DFT results

PBEsol on HSE06 geometries gives vanadium (V, which isn't a vacancy) on Al's site in α-Al2O3 in R-3c (charge +1, spin 1/2, about C1 symmetry, nucleus: O with 1 V at 1.80 Å and 3 Al at 1.91 to 2.07 Å, 1.8 Å from the atom with the most spin) an a_iso(¹⁷O) of 3.75 MHz, an anisotropic ¹⁷O hyperfine coupling constant b (A∥ = a + 2b) of 1.27 MHz, an oxygen-17 quadrupole coupling constant (QCC) of 1.65 MHz and a N↑ − N↓ in the atom's Voronoi cell of -0.021 electrons.

r2SCAN on HSE06 geometries gives Cu on Ge's site in rutile GeO2 in P42/mnm (charge -2, spin 1/2, about C2h symmetry, nucleus: O with 3 Ge at 1.87 to 1.90 Å, 4.44 Å from the atom with the most spin, mean of 4 alike) (remark: in a test radical the isotropic part was over 25% off the all-electron value) an a_iso(¹⁷O) of -1.63 MHz and an anisotropic ¹⁷O hyperfine coupling constant b (A∥ = a + 2b) of -0.75 MHz.

PBEsol on HSE06 geometries gives an aluminum–hydrogen defect pair (Al_Hf–H_i) in HfZrO4 in Pc (polar orthorhombic phase, Hf and Zr in alternate (001) planes, charge +1, spin 1/2, about C1 symmetry, nucleus: O with 2 Hf at 2.06 to 2.13 Å and 1 Zr at 2.19 Å, 2.59 Å from the atom with the most spin) (remark: a lower, rearranged state exists) an a_iso(¹⁷O) of -9.25 MHz, an anisotropic ¹⁷O hyperfine coupling constant b (A∥ = a + 2b) of -22.3 MHz, an oxygen-17 quadrupole coupling constant (QCC) of 1.08 MHz and a N↑ − N↓ in the atom's Voronoi cell of 0.143 electrons.

r2SCAN on HSE06 geometries gives C on O's site next to N on O's site in monoclinic ZrO2 in P21/c (charge +2, spin 1/2, on the O site with 3 Zr at a mean 2.09 Å and the O site with 3 Zr at a mean 2.09 Å, about C1 symmetry, nucleus: O with 4 Zr at 2.09 to 2.32 Å, 4.09 Å from the atom with the most spin) (remark: in a test radical the isotropic part was over 25% off the all-electron value) an a_iso(¹⁷O) of -9.35 MHz and an anisotropic ¹⁷O hyperfine coupling constant b (A∥ = a + 2b) of -2.81 MHz.

r2SCAN on HSE06 geometries predicts that a nitrogen–strontium defect pair (N_O–Sr_Hf) in monoclinic HfO2 (charge +2, spin 1/2, on the O site with 3 Hf at a mean 2.08 Å, about C1 symmetry, nucleus: O with 4 Hf at 2.09 to 2.28 Å, 2.43 Å from the atom with the most spin) (remark: in a test radical the isotropic part was over 25% off the all-electron value) has an a_iso(¹⁷O) of -12.2 MHz and an anisotropic ¹⁷O hyperfine coupling constant b (A∥ = a + 2b) of -3.60 MHz.

HSE06 predicts that a nitrogen–sodium defect pair (N_O–Na_i) in alpha-quartz SiO2 (charge +1, spin 1/2, about C1 symmetry, nucleus: O with 2 Si at 1.60 to 1.62 Å, 2.68 Å from the atom with the most spin) has an a_iso(¹⁷O) of -2.36 MHz, an anisotropic ¹⁷O hyperfine coupling constant b (A∥ = a + 2b) of -7.02 MHz, an oxygen-17 quadrupole coupling constant (QCC) of -5.07 MHz, an asymmetry parameter η of 0.33, a N↑ − N↓ in the atom's Voronoi cell of 0.036 electrons and a s contribution to the site's PAW-sphere spin magnetisation of 0.001 electrons.

r2SCAN on HSE06 geometries gives ruthenium at the tin position (Ru_Sn) in cassiterite (SnO2) (charge 0, spin 1, about D2h symmetry, nucleus: O with 3 Sn at 2.05 to 2.06 Å, 3.81 Å from the atom with the most spin, mean of 4 alike) (remark: in a test radical the isotropic part was over 25% off the all-electron value) an a_iso(¹⁷O) of -0.78 MHz and an anisotropic ¹⁷O hyperfine coupling constant b (A∥ = a + 2b) of -0.36 MHz.

r2SCAN on HSE06 geometries gives an aluminum–germanium defect pair (Al_La–Ge_La) in hexagonal La2O3 in P-3m1 (charge 0, spin 1/2, about C1 symmetry, nucleus: O with 1 Ge at 1.83 Å, 1 Al at 1.86 Å and 2 La at 2.63 to 2.64 Å, 1.83 Å from the atom with the most spin) (remark: this charge is never the stable one; in a test radical the isotropic part was over 25% off the all-electron value) an a_iso(¹⁷O) of -62.5 MHz and an anisotropic ¹⁷O hyperfine coupling constant b (A∥ = a + 2b) of -13.0 MHz.